Calculated properties

Calculations on a (100)-oriented intermetallic ScZr2In3 surface (#65) (film thickness 4.4 Å) with MACE-MPA-0 (machine-learned potential) yield a surface energy of 1.07 J/m².
With GAM, we obtain for a (100)-oriented surface of cadmium zinc telluride (Cd2ZnTe3) (#5) (film thickness 20.2 Å) (remark: doubtful: it includes the strain energy of another functional's geometry) a surface energy of 0.18 J/m².
Calculations on a (001)-oriented surface of zirconium vanadium germanide (ZrVGe) (#139) (film thickness 7.2 Å) with vdW-DF-C09 (remark: doubtful: it includes the strain energy of another functional's geometry) yield a surface energy of 2.08 J/m².
With DFT-r2SCAN, we obtain for the (110) surface of Zr4FeGa (P4/mcc) (4.6 Å film) a surface energy of 1.74 J/m².
With DFT (LDA), we obtain for the (001) surface of beta-BiFeO3 (Pnma) (5.4 Å film) (remark: not the ground state; doubtful: it includes the strain energy of another functional's geometry) a surface energy of 1.10 J/m².
Calculations on a (001)-oriented surface of niobium cobalt silicide (NbCoSi) (#129) (film thickness 6.2 Å) with r2SCAN+rVV10 (remark: doubtful: it includes the strain energy of another functional's geometry) yield a surface energy of 2.74 J/m².
Calculations on a (100)-oriented surface of cadmium tin telluride (CdSn4Te5) (#87) (film thickness 4.9 Å) with DFT-r2SCAN (remark: doubtful: it includes the strain energy of another functional's geometry) yield a surface energy of 0.29 J/m².
With DFT-PBEsol, we obtain for a (11-20)-oriented ordered Cd0.75Hg0.25S0.5Se0.5 surface (#160) (film thickness 10.5 Å) a surface energy of 0.33 J/m².